{"formula": "ordered Hf₀.₅Zr₀.₅O₂", "sg": "Pc, No. 7", "case": "S at the O position, ferroelectric orthorhombic phase with alternating (001) planes of Hf and Zr, q = +1, S = 1/2, at the O site neighboring 2 Hf and 1 Zr at 2.11 Å on average, near-C1 symmetry", "xc": "DD-PBE0 on HSE06 geometries", "remark": "this charge is never the stable one", "summed spin population Σρ(Hf) [electrons]": 0.00, "summed spin population Σρ(O) [electrons]": 0.37, "summed spin population Σρ(S) [electrons]": 0.64, "summed spin population Σρ(Zr) [electrons]": -0.01}
{"formula": "monoclinic hafnium(IV) oxide", "case": "pair made of S at the O position and Ta at the Hf position, charge state -1, S = 1, O site with 3 Hf neighbors at 2.08 Å on average, approximate C1 symmetry", "xc": "r2SCAN on HSE06 geometries", "summed spin population Σρ(Hf) [electrons]": 0.26, "summed spin population Σρ(O) [electrons]": 0.50, "summed spin population Σρ(S) [electrons]": 0.06, "summed spin population Σρ(Ta) [electrons]": 1.19}
{"formula": "hafnon (hafnium(IV) silicate)", "case": "pair made of Ti at the Hf position and the Si vacancy, charge state -3, total spin 1/2, point group approx. Cs", "xc": "DD-PBE0 on HSE06 geometries", "summed spin population Σρ(Hf) [electrons]": -0.01, "summed spin population Σρ(O) [electrons]": 1.00, "summed spin population Σρ(Si) [electrons]": 0.01, "summed spin population Σρ(Ti) [electrons]": 0.00}
{"formula": "cubic yttrium sesquioxide", "sg": "Ia-3, No. 206", "case": "pair made of Hf at the Y position and the O vacancy, q = 0, S = 1/2, 6-fold coordinated Y site with a mean O–Y distance of 2.28 Å, approximate C1 symmetry", "xc": "PBEsol on HSE06 geometries", "summed spin population Σρ(Hf) [electrons]": 0.05, "summed spin population Σρ(O) [electrons]": 0.34, "summed spin population Σρ(Y) [electrons]": 0.61}
{"formula": "beta-Si3N4", "sg": "P63/m", "case": "Hf on Si's site next to a vacancy of N, charge -2, spin 1/2, on the N site with 3 Si at a mean 1.74 Å, about Cs symmetry", "xc": "r2SCAN on HSE06 geometries", "summed spin population Σρ(Hf) [electrons]": 0.45, "summed spin population Σρ(N) [electrons]": 0.25, "summed spin population Σρ(Si) [electrons]": 0.30}
{"formula": "bixbyite In2O3", "sg": "Ia-3", "case": "Hf on In's site next to Mg on In's site, charge +1, spin 1/2, on the In site with 6 O at a mean 2.18 Å and the In site with 6 O at a mean 2.19 Å, about C1 symmetry", "xc": "r2SCAN on HSE06 geometries", "summed spin population Σρ(Hf) [electrons]": 0.00, "summed spin population Σρ(In) [electrons]": -0.03, "summed spin population Σρ(Mg) [electrons]": -0.01, "summed spin population Σρ(O) [electrons]": 1.03}